DFT results

NaCl-type scandium bismuthide | r2SCAN | crystal density: 7.77 g/cm³ | E_coh: 4.00 eV atom⁻¹ | density of states at the Fermi energy: 0.15 per eV per atom
orthorhombic KLaSe₃Sn (space group Pnma) | a calculation of effective masses (r²SCAN on HSE06's structure, without spin-orbit coupling) | mean hole effective mass m_h*: 0.46 m₀ | electron effective mass for density of states calculations: 0.93 m₀ | smallest principal value of the conduction-band effective mass tensor: 0.22 m₀ | interband spacing to the next-higher band at the electron band edge: 0.01 eV | density of states effective mass of holes m_dh: 0.73 m₀ | hole effective mass in the lightest direction: 0.27 m₀
cubic H₆PdSr₂ (space group Fm-3m) | r2SCAN | crystal density: 4.33 g/cm³ | E_coh: 2.88 eV atom⁻¹ | density of states at the Fermi energy: 0.215 per eV per atom
Zr2Ru3Si (space group R-3m) | r2SCAN | min ω_opt(Γ): -56 cm-1 | maximum zone-center phonon frequency without the nonanalytic correction: 426 cm-1
monoclinic C₂MgNbO₅ (space group C2/m) | r²SCAN+rVV10 | minimum optical vibrational frequency: 22 cm-1 | max. Gamma-point phonon frequency (incl. LO/TO splitting): 1854 cm-1 | total width Δω of the hyperbolic spectral ranges: 739 cm-1 | lowest IR-active phonon frequency: 70 cm-1
(NF3)(BrF5) (space group Cm) | r²SCAN+D4 | ΔE_f: -0.8 eV atom⁻¹
orthorhombic Cu₂GeTe₃ (copper germanium telluride) (space group Imm2) | PBEsol | resistivity anisotropy ρ_max/ρ_min: 1.74 | phonon-limited electrical resistivity at 300 K in the lowest-resistivity direction: 53.91 micro-ohm cm | resistivity of a square wire of width 8 nm at 300 K: 121.7 micro-ohm cm | Drude scattering time τ at 300 K: 24.9 fs | Drude plasma frequency ω_p from PBEsol: 1.67 eV | ρ_ph(77 K) from Ziman's resistivity formula: 14.06 micro-ohm cm
monoclinic BeH₃Na (space group C2/m) | HSE06 | calculated E_g (direct): 5.72 eV | crystal density: 0.95 g/cm³